DFT results

AlN, phosphorus replacing aluminum, charge -3, spin 1/2, about C1 symmetry, nucleus: Al with 4 N at 1.82 to 1.89 Å, 3.13 Å from the atom with the most spin / r²SCAN on HSE06 geometries (remark: this charge is never the stable one) / quadrupole coupling constant CQ(²⁷Al) -3.49 MHz / net unpaired spin inside the atomic Voronoi polyhedron 0.010 electrons
anatase TiO₂ [I4₁/amd], aluminum replacing titanium, charge 0, spin 1/2, about Cs symmetry, nucleus: Al with 6 O at 1.85 to 1.94 Å, part of the defect, 1.94 Å from the atom with the most spin / r²SCAN on HSE06 geometries (remark: a lower, rearranged state exists) / quadrupole coupling constant CQ(²⁷Al) 1.08 MHz / net unpaired spin inside the atomic Voronoi polyhedron -0.007 electrons
alpha-Al2O3 [R-3c], Ge on Al's site, charge -2, spin 1/2, about C3 symmetry, nucleus: Al with 6 O at 1.84 to 2.00 Å, 4.52 Å from the atom with the most spin, mean of 3 alike / HSE (remark: this charge is never the stable one) / quadrupole coupling constant CQ(²⁷Al) 2.46 MHz / ηQ 0.24 / net unpaired spin inside the atomic Voronoi polyhedron 0.002 electrons / local s-channel spin population (PAW-sphere projection) 0.001 electrons / p-orbital spin population in the atom's PAW sphere 0.001 electrons
Si₂N₂O [Cmc2₁], aluminum replacing silicon complexed with hydrogen in an interstitial position, charge +1, spin 1/2, about C1 symmetry, nucleus: Al with 1 O at 1.68 Å and 3 N at 1.78 to 1.93 Å, part of the defect, 1.88 Å from the atom with the most spin / HSE (remark: the sign means little, as η is near 1) / quadrupole coupling constant CQ(²⁷Al) -12.6 MHz / ηQ 0.94
Si, aluminum-vacancy complex, charge -1, spin 1, about D3d symmetry, nucleus: Al with 6 Si at 2.74 to 2.76 Å, part of the defect, 2.74 Å from the atom with the most spin / HSE (remark: the ground state is unsure) / quadrupole coupling constant CQ(²⁷Al) 1.90 MHz / ηQ 0.00 / net unpaired spin inside the atomic Voronoi polyhedron 0.026 electrons / local s-channel spin population (PAW-sphere projection) -0.017 electrons / p-orbital spin population in the atom's PAW sphere -0.021 electrons / atomic d spin population ρd (PAW sphere) 0.023 electrons